DFT results

Si(110)–SiO2 interface, Si atom (bonded to 1 H at 1.59 Å and 3 Si at 2.32 to 2.34 Å; bonded to the added H; 6.4 Å into the Si from the interface) at interstitial H (charge +1; 7.8 Å into the Si from the interface) in a stack by HSE06 (remark: one small model of the interface) => ground-state IAO charge of Si 0.22 e